With transition-state theory on HSE06-D3(BJ)//r²SCAN+rVV10, we obtain for the reaction O-H* + Si(nPr)Cl3 → O-Si(nPr)Cl2* + HCl (first ligand exchange) on a-SiO2 surface, OH coverage 4.1 nm⁻² (1.45 nm² cell) (remark: r2SCAN+rVV10 missed its lab check on barriers; a higher saddle may lie on the way; one patch of a glass that a learned potential made) a log10 of the rate of crossing the barrier in s⁻¹ (from the gas at 1 Torr, per free site, 100 °C) of -8.2, a log10 of the rate of crossing the barrier in s⁻¹ (from the gas at 1 Torr, per free site, 200 °C) of -6.7, a log10 of the rate of crossing the barrier in s⁻¹ (from the gas at 1 Torr, per free site, 300 °C) of -5.8, a log10 of the rate of crossing the barrier in s⁻¹ (from the gas at 1 Torr, per free site, 400 °C) of -5.1, a log10 of the rate constant of crossing the barrier in s⁻¹ (from the adsorbed state, 100 °C) of -7.3 and a log10 of the rate constant of crossing the barrier in s⁻¹ (from the adsorbed state, 200 °C) of -3.3. With transition-state theory on rev-vdW-DF2//r²SCAN+rVV10, we obtain for the etch step (*Ge)2SiF2 + HF(g) → (*Ge)SiF3 + *GeH (HF breaking the Si-Ge back bond; once the site has reacted with 1 F2; Ge in place of three of the site's Si neighbours) on F-terminated Si(100)-(2×1), one F per dimer atom (1.18 nm² cell) (remark: r2SCAN+rVV10 missed its lab check on barriers) a log10 of the rate of crossing the barrier in s⁻¹ (from the gas at 1 Torr, per free site, 25 °C) of -12.0, a log10 of the rate of crossing the barrier in s⁻¹ (from the gas at 1 Torr, per free site, 250 °C) of -5.9, a log10 of the rate of crossing the barrier in s⁻¹ (from the gas at 1 Torr, per free site, 600 °C) of -2.5, a log10 of the rate constant of crossing the barrier in s⁻¹ (from the adsorbed state, 25 °C) of -6.2 and a log10 of the rate constant of crossing the barrier in s⁻¹ (from the adsorbed state, 250 °C) of 1.5. Calculations on the reaction SiH2Cl2(g) → SiH2Cl* + Cl* (dissociative adsorption) at the two atoms of one dimer (bare Si and bare Si) on H-terminated Si0.5Ge0.5(001)-(2×1) apart from the reaction site, pseudomorphically strained to Si (−2.0%) (2.36 nm² cell) with transition-state theory on RPBE//r²SCAN+rVV10 (remark: r2SCAN+rVV10 missed its lab check on barriers; one random arrangement of the alloy) yield a log10 of the rate of crossing the barrier in s⁻¹ (from the gas at 1 Torr, per free site, 400 °C) of -1.4, a log10 of the rate of crossing the barrier in s⁻¹ (from the gas at 1 Torr, per free site, 600 °C) of -0.7, a log10 of the rate of crossing the barrier in s⁻¹ (from the gas at 1 Torr, per free site, 800 °C) of -0.3 and a log10 of the rate of crossing the barrier in s⁻¹ (from the gas at 1 Torr, per free site, 1000 °C) of 0.1.